Simulation summary

* Ti₂LaKO₆ (Amm2, #38), uniaxial strain ε = +1% along [001]: GGA-PBE longest distance from Ti to its first shell of neighbours 2.120 Å, mean transverse strain -0.131 %
* Ti₂Si₂N₄SO (Cm, #8), (001) in-plane biaxial strain of -1%: GGA-PBE longest distance from Ti to its first shell of neighbours 2.257 Å, strain normal to the (001) plane 0.183 %
* Co₅RuTaTi (Pmm2, #25), (100) in-plane biaxial strain of +2%: r²SCAN longest distance from Ti to its first shell of neighbours 2.628 Å, strain normal to the (100) plane -2.051 %
* BTO (Amm2, #38), (001) in-plane biaxial strain of +1.2%: DFT-LDA longest distance from Ti to its first shell of neighbours 2.101 Å, strain normal to the (001) plane -0.612 %